First-principles data

1. alpha-gallium(III) nitride, neutral v_N, N-rich growth conditions: r2SCAN defect formation energy 4.0 eV
2. triclinic Ca2O8Se3 (P-1, No. 2), Na_Ca, site multiplicity 2, Wyckoff letter i, coordinates 0.21, 0.34, 0.04: HSE06 (remark: further charges may be stable) (+/-) defect level above the top of the valence band 0.96 eV, (+/-) defect level below the bottom of the conduction band 3.97 eV
3. θ-Al2O3 (C2/m), vacancy of Al next to interstitial H: PBE0 (remark: v_Al(-3) may not be converged) pair binding energy for (v_Al-H_i)^2- from v_Al^3- + H_i^+ (positive if bound) 3.14 eV
4. tetragonal ordered FeTe0.5Se0.5 (P4mm, No. 99): r²SCAN+rVV10 theoretical E_g (monolayer) 0.17 eV, theoretical monolayer band gap with spin-orbit coupling 0.08 eV